* MoP2 in C2/m, (100) surface, 7.4 Å film: PBE work function Φ 4.63 eV